First-principles data

| compound | space group | case | method | remark | ²⁹Si isotropic hyperfine coupling constant [MHz] | anisotropic ²⁹Si hyperfine constant b (A∥ = a + 2b) [MHz] |
|---|---|---|---|---|---|---|
| diamond cubic Si | Fd-3m | B on Si's site next to N on Si's site, charge -1, spin 1/2, about C3v symmetry, nucleus: Si with 1 B at 2.01 Å and 3 Si at 2.36 to 2.38 Å, 2.01 Å from the atom with the most spin, mean of 3 alike | r2SCAN on HSE06 geometries | sensitive to the k-mesh; the isotropic part lacks core polarization | 26.0 | 0.57 |